Simulation summary

Calculations on the recoil ejection of Si(OH) from the surface of Si(111), with one OH on each top Si atom (one run with Si(OH) recoiling as a unit at an initial 7.871 eV along the outward normal, bound to the surface by 3 Si–Si bonds, its Si starting 2.15 Å below the uppermost atom, 1.15 nm² supercell at 0 K) with r2SCAN molecular dynamics yield a magnetic moment within the Si(OH)'s atomic spheres (at 113.8 fs) of 0.27 μB.
With LAK on r2SCAN geometries, we obtain for a Ga atom (neighbours O at 1.83, 1.93, 1.98, 2.13 and 2.16 Å; nearest metal Ga at 2.99 Å; 3.9 Å from the defect) at an O vacancy (charge +1; the missing O was bonded to 2 Ga and 2 Zn; nearest metals Ga at 1.8 Å, Ga at 1.8 Å, Zn at 2.3 Å, Zn at 2.4 Å and Zn at 3.5 Å) in amorphous Ga-Zn oxide (Ga:Zn = 1:1) (remark: a learned potential made the glass; this form is never the stable one in HSE06) a net s spin on the atom (in its PAW sphere) of 0.006 electrons, a net p spin on the atom (in its PAW sphere) of 0.004 electrons and a net d spin on the atom (in its PAW sphere) of 0.000 electrons.
With r2SCAN ΔSCF on HSE06 geometries, we obtain for a Zn atom (bonded to 4 O at 1.97 to 2.06 Å; 2.5 Å from the defect's centre; 2.1 Å into the amorphous InGaZnO4 from the interface) at interstitial H (charge +1; 0.1 Å into the amorphous InGaZnO4 from the interface) in a stack of SiO2 on InGaZnO4 (both amorphous, model 2) (remark: atoms' shifts narrowly missed their lab check; one small model of the interface) a core-level Zn 2p binding-energy shift (relative to the same atom without the defect) of 0.90 eV.
Calculations on CH3CHO* on W(110) with r2SCAN+rVV10//rev-vdW-DF2 (remark: the same calculation in rev-vdW-DF2 missed its lab check on binding energies) yield a harmonic free energy of adsorption at 10 Pa (200 °C) of -1.24 eV, a harmonic free energy of adsorption at 10 Pa (300 °C) of -0.97 eV and a harmonic free energy of adsorption at 10 Pa (400 °C) of -0.70 eV.
With LAK on r2SCAN geometries, we obtain for an O atom (bonded to 2 In and 2 Ga at 1.84 to 2.59 Å) in a-InGaO (In:Ga = 2:1) (pristine structure from quench run 2) (remark: such values missed their lab check; a learned potential made the glass) a quadrupole coupling C_Q of ¹⁷O of 3.81 MHz.
With rev-vdW-DF2 on r2SCAN+rVV10 geometries, we obtain for the reaction Si-CH3 + HCl → Si-Cl + CH4 of one molecule with one Si-CH3 bond in hydrogenated a-SiCN containing 39 atom % H (Si36N22C28H54 supercell) (for one representative 1.86 Å Si–C bond, attacked Si coordinated by 2 N and 2 C, leaving C by 3 H and 1 Si, at 110°, 110° and 113° to the breaking bond) (remark: barely checked against measurements; the glass is a bond-switching model; probably about 0.2 eV too low, to judge by coupled cluster on molecules; the highest of 2 saddles; a higher saddle may lie on the way) a transition-state energy (relative to the free gas and the empty glass) of 1.15 eV and an activation barrier (from the molecule's lowest state beside the bond) of 1.32 eV.
With CCSD(T)//ωB97X-D3(BJ), we obtain for dissociative ionization of gaseous SeOF2 into SeOF + F⁺ + 2 e⁻ by electron impact (remark: not checked against measurements) a thermochemical threshold energy at 0 K of 21.10 eV.
With HSE06 on r2SCAN geometries, we obtain for an O atom (bonded to 1 In, 1 Ga and 2 Zn at 1.79 to 2.35 Å) in amorphous In-Ga-Zn-O (In:Ga:Zn = 1:3:6) (pristine structure from quench run 3) (remark: such values missed their lab check; a learned potential made the glass) a quadrupole coupling C_Q of ¹⁷O of -3.52 MHz.
With r2SCAN+rVV10, we obtain for the removal of one surface atom as InCl3(g) on initially bare amorphous InGaZnO4, after replacing 6.0 O per nm² by 2 Cl each (1.16 nm² cell) (remark: not checked against measurements; a rebuilt layer, which a real surface needn't reach; an upper bound; one patch of a glass that a learned potential made) a removal energy (at the easiest site found, with any ligands taken from the surface) of 1.14 eV.
With r2SCAN+rVV10, we obtain for AlCl3 on unpassivated NiAl(110) (non-dissociative adsorption, θ = 1.08 nm⁻²) a shortest bond from adsorbate Cl to surface Al of 2.45 Å, a shortest bond from adsorbate Al to surface Ni of 2.32 Å and a largest change in Al-Cl bond length on adsorption of 0.187 Å.
With PBEsol ΔSCF on r2SCAN+rVV10 geometries, we obtain for a surface Co atom (bonded to 9 Co, and to Ga of the adsorbate; level with the adsorbate-free surface's top heavy atom; one of 3 alike) beside reacted GaEt3 (split into C4H10Ga (on Co) and C2H5 (on Co)) on bare Co(0001) (coverage 1.19 per nm²) (remark: its lab check passed, but had no case like this; other products may be lower; about the mean of a spin-split line) a core-level Co 2p3/2 binding-energy shift (relative to the substrate's own line) of -0.16 eV.
With CCSD(T)//ωB97X-D3(BJ), we obtain for the formation of In(CH2)(CH3)2 and CH4 from In(CH3)3 and CH3 via gas-phase abstraction a reaction enthalpy at 298 K of -18.9 kJ/mol.
Calculations on amorphous Al2O3 with one added Y atom (EF at midgap) with PBEsol on r2SCAN geometries (remark: not checked against measurements; a learned potential made the glass) yield a most stable charge state of 3 e.
With harmonic transition-state theory on optB88-vdW//rev-vdW-DF2, we obtain for the reaction SiH2Br2* → SiHBr2* + H* on Si-terminated C49-TiSi2(021) (axes a < c < b) (remark: the same calculation in rev-vdW-DF2 missed its lab check on barriers; DFT didn't follow the whole path) a log10 of the forward rate constant in s⁻¹ (200 °C) of 9.8, a log10 of the forward rate constant in s⁻¹ (300 °C) of 10.1, a log10 of the forward rate constant in s⁻¹ (400 °C) of 10.3, a log10 of the backward rate constant in s⁻¹ (300 °C, per site at unit coverages) of 2.5 and a log10 of the reaction probability per collision from the gas (300 °C) of -2.3.
With LC-ωPBE-D3(BJ)/SMD//B3LYP-D4, we obtain for the NH3-assisted oxidation by H2O2 in water of the Ge-Si bond in a GeH2(SiH3)-SiH3 cluster representing SiGe (3 extra explicit H2O, preassociated etchant at 1 mol/L, multistep oxidation) (remark: this method missed its lab check; the vibrations don't confirm a saddle) a Gibbs energy of the third transition state relative to the separated reactants (Ge-O forms, O-O breaks and 2 H transfers, 25 °C) of 102.9 kJ/mol.
Calculations on RuH(PF3)4* on Ru(0001) with r2SCAN+rVV10//rev-vdW-DF2 (remark: the same calculation in rev-vdW-DF2 missed its lab check; a bond is so stretched that an adsorbate may be little more than its pieces; some starts fell apart, so it may be short-lived) yield a formation energy (against Ru(s), HF(g), PH3(g) and H2(g)) of -11.50 eV.
With HSE06 hybrid DFT, we obtain for Mo in an interstitial position in monoclinic ZrO2 (P21/c) (remark: a lower state may be missing; a further charge may be stable; this method missed its lab check) a highest stable charge of 6 e and a lowest stable charge of 0.00 e.
With HSE06 hybrid DFT, we obtain for La incorporated on the Hf sublattice in o-HfO2 (Pca21) (remark: not checked against measurements) a lowest stable charge of -1 e.
Calculations on an In atom (bonded to 5 O and 1 H; to 6 O without the defect; 2.31 Å from the defect) at an O vacancy holding one H (charge +1; as H on metal; the missing O was bonded to 4 In; nearest metals In at 2.1 Å, In at 2.3 Å, In at 2.3 Å, In at 2.5 Å and Ga at 3.5 Å) in amorphous In-Ga-Zn oxide (In:Ga:Zn = 3:1:2) with r2SCAN meta-GGA (remark: not checked against measurements; a learned potential made the glass; without the cell's charged background, about 0.2 eV higher per unit of positive charge; with the core hole its sign may differ) yield an initial-state In 1s binding-energy shift (relative to its element's mean in the defect-free film) of 0.41 eV and an initial-state In 1s binding-energy shift (relative to the same atom without the defect) of 0.43 eV.
With PBEsol ΔSCF on r2SCAN+rVV10 geometries, we obtain for a surface O atom (bonded to Si, and to Si of the adsorbate; 0.3 Å below the adsorbate-free surface's top heavy atom; one of 2 alike) beside the adsorbed product of the step O-H* + O-Si(nPr)Cl2* → (O)2Si(nPr)Cl* + HCl (earlier: Si(nPr)Cl3 binds at O-H and loses Cl as HCl) on amorphous SiO2 with 4.1 OH per nm² (coverage 0.69 per nm²) (remark: its lab check passed, but had no case like this; one small patch, and a learned potential made the glass; the surface is metastable, as it has a lower form; the product may have lower forms) a core-level O 1s binding energy (from the vacuum level of the adsorbate-free surface, calibrated to one measured line) of 538.25 eV and a core-level O 1s binding-energy shift (relative to the substrate's own line) of 0.08 eV.
Calculations on the gas-phase reaction Al(CH3CH(CH3)O)(CH3)2 + Si(O)(OSiH3)3 → Al(CH3CH(CH3)O)(CH2)(CH3) + Si(OH)(OSiH3)3 (second reactant: a molecular model of a non-bridging oxygen, which is an Si-O radical; surface modeled: silica) with ωB97X-D3(BJ) yield a C-H distance (reacting bond in the first reactant) of 1.10 Å, a C-H Mayer bond order (reacting bond in the first reactant) of 0.93, a Hirshfeld charge on the Al in the first reactant of 0.61 e and a Hirshfeld charge on the C at the reaction site in the first reactant of -0.31 e.
With r2SCAN+rVV10, we obtain for the reaction SiH3(NiPr2) → SiH3* + NiPr2* (SiH3(NiPr2) = (diisopropylamino)silane) at a full inhibitor layer of aniline (bound by aniline → C6H6N* + ½ H2; 2.6 per nm²) on bare Mo(110) (1.54 nm² cell) (remark: not checked against measurements; from a constrained structure, not a true saddle; the inhibitors move aside, over an unknown barrier) a transition-state energy (relative to the separated reactants) of 4.09 eV, an activation barrier (from the adsorbed state) of 4.68 eV and a shift of the transition-state energy by the inhibitor (inhibited less uninhibited surface, each at its best site) of 6.82 eV.
Calculations on the gas-phase dissociative electron attachment e⁻ + BF3(PMe3) → BF3⁻ + PMe3 with ωB97M-V//ωB97X-D3(BJ) (remark: not checked against measurements) yield a thermochemical threshold energy at 0 K of 1.23 eV.
With DFT-LDA, we obtain for wurtzite AlN co-doped with Be (8.33% of cation sites) and Hf (8.33% of cation sites) (zero stress, one Al40Be4Hf4N48 special quasirandom structure (SQS)) (remark: not checked against measurements) a lattice constant a of 3.116 Å and a lattice constant c of 4.909 Å.